DFT results

compound	symmetry	system	method	remark	result
TiSi₂	Cmcm, #63	Al_Ti	RPBE	not checked against measurements	relative formation energy of Al (most stable site = 0) under extreme Ti-rich conditions, at which a native defect forms at no energy cost 3.73 eV; relative formation energy of Al (most stable site = 0) under extreme Si-rich conditions, at which a native defect forms at no energy cost 0.45 eV; formation energy relative to the most stable Al site, at the midpoint of the chemical potential range 2.09 eV
MoSi₂	I4/mmm, #139	Al_Mo	RPBE	not checked against measurements; may not be converged with the cell's size	relative formation energy of Al (most stable site = 0) under extreme Mo-rich conditions, at which a native defect forms at no energy cost 6.81 eV; relative formation energy of Al (most stable site = 0) under extreme Si-rich conditions, at which a native defect forms at no energy cost 0.00 eV; formation energy relative to the most stable Al site, at the midpoint of the chemical potential range 2.79 eV